compound  space group  system  method  remark  result
SnO (tin monoxide)  -  isolated sheet, both in-plane lattice constants changed by +2%  LDA  without LO-TO splitting  highest optical phonon frequency at Γ 519 cm⁻¹
CdSnO₃ (cadmium metastannate)  C2/m, No. 12  -  PBE  doubtful  hole effective mass (harmonic mean over directions) 4.073 m_e
S3 Se1 W2  Pmm2, No. 25  -  HSE06@PBE  -  computed lowest direct band-gap energy E_dir 1.758 eV
Co-Cu-Al compound CoCuAl₅  Cm, No. 8  -0.5% equibiaxial strain in (010)  EAM (force field)  -  atomic volume 15.1 A^3/atom
SrSn2Si2  P-3m1  -  PBE  -  density of electronic states g(E) within roughly 0.2 eV on either side of the Fermi level 0.259 states/eV per atom
lithium copper hydride (LiCuH₂)  R3̄m, No. 166  relaxed from R3̄m  PBE  -  ΔE (vs. P4/mmm phase) -14.54 meV per atom
W-Mo compound WMo₂  P3̄m1, No. 164  ε = +2.4% along [0001], all other strain components zero  PET-OMAD-S (machine-learned potential)  -  strain energy E_s 10.32 meV per atom; axial stress under uniaxial loading (tensile positive) 8.590 GPa
Mg6SeSTe4  C222  -  PBE+D3(BJ)  -  formation energy per atom -0.96 eV/atom